crystal	symmetry	theory	m_h (∥ ab) [m₀]	effective mass of holes in the c direction [m₀]
tetragonal H5 K2 Na1 Zn1	I4/mcm, #140	r²SCAN	11	5.0